First-principles data

GGA-PBEsol gives NbTaLi2O6 (space group R-3, No. 148) (biaxially strained by +1.6% in the (0001) plane) (remark: doubtful) a reciprocal of the direction-averaged inverse hole effective mass of 1.748 mₑ.

mBJ predicts that Ga2SeS (space group P63mc, No. 186) has a reciprocal of the direction-averaged inverse hole effective mass of 0.484 mₑ.

GFN1-xTB (tight binding) predicts that ZrGeSi4N8 (space group R3m, No. 160) has a reciprocal of the direction-averaged inverse hole effective mass of 1.034 mₑ.

GGA-PBE predicts that Lu2Ge2O5 (space group P-3m1, No. 164) (1.5 GPa) (remark: doubtful) has a reciprocal of the direction-averaged inverse hole effective mass of 1.597 mₑ.

PW91 predicts that Ge2HfTiO6 (space group Amm2) has a reciprocal of the direction-averaged inverse hole effective mass of 0.821 mₑ.

GFN1-xTB (tight binding) predicts that Mo3WS8 (space group P-6m2, No. 187) (biaxially strained by +0.5% in the (0001) plane) (remark: doubtful: it relaxed to a cell whose proportions differ from the given one's by over 8%) has a reciprocal of the direction-averaged inverse hole effective mass of 0.847 mₑ, a strain energy of 0.539 meV/atom and an average of the two in-plane principal stresses (tension taken as positive) of 0.975 GPa.

GGA-PBEsol gives Zn7HgSe4S4 (space group Pm, No. 6) a reciprocal of the direction-averaged inverse hole effective mass of 0.331 mₑ.

optB88-vdW gives TiZrHf2O8 (space group Pmm2, No. 25) (15 GPa) (remark: doubtful: the differences between the cells may be largely numerical noise or rounding) a reciprocal of the direction-averaged inverse hole effective mass of 1.248 mₑ.

GGA-PBE predicts that thortveitite-type In2Ge2O7 (space group C2/m) (-0.8% uniaxial strain along [100]) has a reciprocal of the direction-averaged inverse hole effective mass of 1.290 mₑ, a strain energy of 0.362 meV/atom and an applied uniaxial stress (σ > 0 for tension) of -0.959 GPa.

AM05 gives Al3YLa2O9 (space group P-3m1, No. 164) (uniaxial strain ε = +0.8% along [11-20]) a reciprocal of the direction-averaged inverse hole effective mass of 0.851 mₑ.

vdW-DF-cx predicts that Na2H3CO4F (space group P21/m, No. 11) ((010)-plane biaxial strain: +2%, cell clamped out of plane) (remark: doubtful) has a reciprocal of the direction-averaged inverse hole effective mass of 6.483 mₑ.

MS2 predicts that Ag3PS3 (space group R3c) has a reciprocal of the direction-averaged inverse hole effective mass of 0.600 mₑ.

r2SCAN+rVV10 predicts that ZrSi2N4 (space group R3m) (remark: doubtful) has a reciprocal of the direction-averaged inverse hole effective mass of 0.912 mₑ.

GGA-PBEsol gives Cd3SeTe2 (space group Cm) (+1% uniaxial strain along [001], other dimensions held) (remark: doubtful: the differences between the cells may be largely numerical noise or rounding) a reciprocal of the direction-averaged inverse hole effective mass of 0.118 mₑ.

GGA-PBE predicts that TiHfO4 (space group Pnc2, No. 30) (biaxially strained by +1.2% in the (001) plane) has a reciprocal of the direction-averaged inverse hole effective mass of 1.482 mₑ, a strain energy of 3.283 meV/atom and an average of the two in-plane principal stresses (tension taken as positive) of 3.997 GPa.

GGA-PBEsol gives PbCdSSe (space group Pmm2) (remark: doubtful) a reciprocal of the direction-averaged inverse hole effective mass of 0.703 mₑ.

r²SCAN gives HfZrPb2O6 (space group P4/mmm, No. 123) (remark: doubtful) a reciprocal of the direction-averaged inverse hole effective mass of 1.615 mₑ.

r2SCAN+rVV10 gives Zr3GeO8 (space group Pmmm, No. 47) a reciprocal of the direction-averaged inverse hole effective mass of 2.110 mₑ.

vdW-DF2 predicts that SnAl2Ga2O8 (space group C2/m, No. 12) (biaxially strained by +2% in the (001) plane) (remark: doubtful) has a reciprocal of the direction-averaged inverse hole effective mass of 3.140 mₑ.

r2SCAN+rVV10 predicts that ZnSiN2 (space group R3m) has a reciprocal of the direction-averaged inverse hole effective mass of 0.678 mₑ.

GGA-PBE predicts that AgYF4 (space group R-3m, No. 166) (remark: doubtful) has a reciprocal of the direction-averaged inverse hole effective mass of 4.385 mₑ.

WC predicts that ScPb2NbO6 (space group Amm2) (-0.5% biaxial strain in the (001) plane) has a reciprocal of the direction-averaged inverse hole effective mass of 0.586 mₑ.

GLLB-SC predicts that ZrI4 (space group P2/c) (at 6 GPa) has a reciprocal of the direction-averaged inverse hole effective mass of 0.422 mₑ.

MS2 predicts that a sheet of PbS has a reciprocal of the direction-averaged inverse hole effective mass of 0.174 mₑ.

PBEsol+D3 predicts that AgAlSeS (space group I212121) has a reciprocal of the direction-averaged inverse hole effective mass of 0.985 mₑ.

GGA-PBEsol gives Al2HgTe4 (space group I-4, No. 82) (4 GPa) a reciprocal of the direction-averaged inverse hole effective mass of 0.217 mₑ.

PBE+D3(BJ) predicts that WMoS2Se2 (space group P3m1) (-1% uniaxial strain along [11-20]) (remark: doubtful: the gap is so narrow that the bands may be inverted) has a reciprocal of the direction-averaged inverse hole effective mass of 1.023 mₑ.

GGA-PBE predicts that SnS2 (space group Fd-3m, No. 227) (biaxially strained by +2.25% in the (001) plane) (remark: doubtful) has a reciprocal of the direction-averaged inverse hole effective mass of 1.029 mₑ.

GGA-PBE predicts that cubic perovskite AlYO3 (space group Pm-3m, No. 221) has a reciprocal of the direction-averaged inverse hole effective mass of 0.748 mₑ.

RPBE gives AlInMgO4 (space group R3m, No. 160) (4.5 GPa) a reciprocal of the direction-averaged inverse hole effective mass of 2.518 mₑ.

GGA-PBEsol predicts that Mg2TiGeO6 (space group R3) (+1.5% biaxial strain in the (0001) plane, other dimensions held) (remark: doubtful) has a reciprocal of the direction-averaged inverse hole effective mass of 1.808 mₑ.

mBJ predicts that K2TaNbO6 (space group P4/mmm) (remark: doubtful) has a reciprocal of the direction-averaged inverse hole effective mass of 2.065 mₑ.